First-principles data

Q: What does r2SCAN+rVV10 give for wurtzite AlN with 16.7% Mg and 16.7% Hf on the cation sublattice ((0001) film, ε_xx = ε_yy = 0%, single SQS cell (Al32Mg8Hf8N48), lowest unconstrained switching pathway found, 48 f.u. switched)?
A: The volume per cation site (at the transition state) is 22.94 Å³, the c/a ratio (at the transition state) is 1.563 and the theoretical band gap (at the transition state) is 2.51 eV.

Task: estimate the optB88-vdW on rev-vdW-DF2 geometries result for an ordered monolayer of the thiol C11H24OS (R-SH → RS* + ½ H2, R = 11-hydroxyundecyl) on bare Pt(111) (5 molecules per nm², 1 per cell) (remark: not checked against measurements).
Answer: reaction energy per molecule (from the uncoated surface and the gas, negative if favourable) -2.66 eV

Task: estimate the PBEsol result for the band of the Mo-O stretch of O bonded to C and three Mo (the higher in wavenumber of 2 such; one mode per cell) at the reacting site before the step OMe* → H2C=O* + H* (earlier: OMe is adsorbed alone) on bare molybdenum (110) substrate (1.1 nm² per periodic cell) (remark: such values missed their lab check in r2SCAN+rVV10).
Answer: harmonic wavenumber 388 cm-1

Q: What does PBEsol on HSE06 geometries give for N on O's site next to Y on Hf's site in monoclinic HfO2 [P21/c] (charge +3, spin 1/2, on the O site with 3 Hf at a mean 2.08 Å, about C1 symmetry, nucleus: Hf with 7 O at 2.02 to 2.26 Å and 1 N at 2.58 Å, 2.58 Å from the atom with the most spin) (remark: the isotropic part lacks core polarization)?
A: The isotropic ¹⁷⁷Hf hyperfine coupling a is 20.9 MHz and the axial ¹⁷⁷Hf hyperfine coupling b (A∥ = a + 2b) is 1.31 MHz.

Task: estimate the LDA result for wurtzite GaN with 12.5% Zn and 12.5% Ge on the cation sublattice (cell and ions relaxed to zero stress, one Ga36Zn6Ge6N48 SQS cell, single ferroelectric domain) (remark: not checked against measurements).
Answer: piezoelectric constant e33 0.76 C/m², piezoelectric constant e31 -0.46 C/m², piezoelectric constant e15 -0.31 C/m² and piezoelectric constant e31,f of a clamped film -0.65 C/m²

Q: What does r2SCAN give for In_Zr in ZrSi2 [Cmcm] (chemical-potential range limited by precipitation of the pure elements or by vacancies forming spontaneously, without other compounds as competing phases) (remark: not checked against measurements)?
A: The solution energy (Zr-rich, In from bulk In) is 4.79 eV and the solution energy (Si-rich, In from bulk In) is 3.21 eV.

Task: estimate the r2SCAN result for W5Si3 [I4/mcm] (W5Si3-type, uniaxial tension along [001], other stress components relaxed) (remark: past the first instability in r2SCAN).
Answer: true tensile stress (at 7.5% tensile strain) 18.7 GPa, true tensile stress (at 10% tensile strain) 22.6 GPa, true tensile stress (at 12.5% tensile strain) 25.1 GPa, true tensile stress (at 15% tensile strain) 26.4 GPa, true tensile stress (at 17.5% tensile strain) 27.7 GPa and true tensile stress (at 20% tensile strain) 28.6 GPa

Q: What does dielectric-dependent r2SCAN hybrid on r2SCAN geometries give for interstitial Ni at the full screw dislocation core in GaP [F-43m] (Burgers vector 1/2⟨110⟩, line along ⟨110⟩, core structure: glide set, reconstructed with a double period, one defect per 15.4 Å of line) (remark: the same calculation in r2SCAN missed its lab check in Si)?
A: The binding energy to the dislocation (positive if they attract, charge 0) is 1.26 eV.

Q: What does optB88-vdW//rev-vdW-DF2 give for the reaction Sc(Me-amd)Cp2* → Sc(cyclo[CCHCHCHCH])(Me-amd)(Cp)* + H* on Al/Sc-terminated Al3Sc(111) precovered with 2.5 CH3CH(CH2)CH3 per nm² (2.03 nm² cell, Me-amd: N,N'-dimethylacetamidinate) (remark: the same calculation in rev-vdW-DF2 missed its lab check on clean surfaces' barriers)?
A: The activation barrier from the adsorbed reactant is 1.37 eV.

Task: estimate the r2SCAN result for an In atom (bonded to 5 O; 4.00 Å from the defect) at interstitial H (charge -1; as H on metal; nearest metals Zn at 1.6 Å, In at 1.9 Å, In at 2.8 Å, Ga at 3.1 Å and In at 3.4 Å) in amorphous indium gallium zinc oxide with an atomic ratio of In:Ga:Zn = 3:2:1 (remark: not checked against measurements; a learned potential made the glass; usually not the lowest form at this charge; includes a lasting rearrangement of the glass; without the cell's charged background, about 0.2 eV higher per unit of positive charge; with the core hole its sign may differ).
Answer: initial-state In 1s binding-energy shift (relative to its element's mean in the defect-free film) -0.34 eV and initial-state In 1s binding-energy shift (relative to the same atom without the defect) -0.04 eV

Q: What does r2SCAN+rVV10 give for the ligand transfer F* + BCl3 → Cl* + BFCl2, which hands Cl to a top In atom (originally bonded to 6 F; already with 2 Cl in place of as many F) on (01-12) InF3 surface (1.17 nm² slab cell) (remark: not checked against measurements; other bonds change too; the product has a lower form)?
A: The reaction energy (from the separated reactants to the separated products) is 0.05 eV and the desorption energy of the gaseous product is 1.31 eV.

Task: estimate the r2SCAN ΔSCF on HSE06 geometries result for a Si atom (bonded to 1 H at 1.74 Å and 4 C at 1.89 to 1.97 Å; bonded to the added H; 3.7 Å into the 4H-SiC from the interface) at interstitial H (charge -1; 3.7 Å into the 4H-SiC from the interface) in a stack of nitrided SiO2 layer on (11-20)-oriented 4H-SiC (remark: atoms' shifts narrowly missed their lab check; one small model of the interface; the frozen core made Si's shifts 12% too large in test molecules).
Answer: core-level Si 2p binding-energy shift (relative to the mean line inside the 4H-SiC without the defect) -0.49 eV

Q: What does r2SCAN+rVV10//rev-vdW-DF2 give for the reaction CH3C(C)CH2* → CH3C(C)CH* + H* on Al/Ru-terminated RuAl(110) (remark: the same calculation in rev-vdW-DF2 missed its lab check; the slab's lower magnetic state isn't used)?
A: The activation barrier from the adsorbed reactant is 0.54 eV.

Q: What does r2SCAN+rVV10 give for SiH2I2 adsorbed on Si0.5Ge0.5(100) with OH on the Si and H on the Ge of each dimer, on alternate sides of the row (not dissociated, surface concentration 0.82E14 cm-2) (remark: not checked against measurements; one random arrangement of the alloy; at best metastable, as a reacted form is lower in r2SCAN+rVV10)?
A: The adsorption energy (negative if bound) is -0.55 eV.

Task: estimate the PBEsol result for an individual indium adatom on the surface of monolayer 1T-PtSe2 (unreacted with the surface) (remark: the same calculation in r2SCAN+rVV10 missed its lab check).
Answer: binding energy against the free atom (positive if bound) 1.89 eV

Q: What does RPBE//r2SCAN+rVV10 give for the reaction O-H* + Sn(OMe)4 → O-Sn(OMe)3* + MeOH (first ligand exchange) on hydroxylated (010) surface of β-Ga2O3 with terminal and bridging OH densities of 5.8 and 5.8 nm⁻², respectively (in-plane supercell area 1.37 nm²) (remark: r2SCAN+rVV10 missed its lab check on barriers; a higher saddle may lie on the way)?
A: The transition-state energy (relative to the separated reactants) is -0.07 eV and the reverse barrier (from the adsorbed products) is 0.05 eV.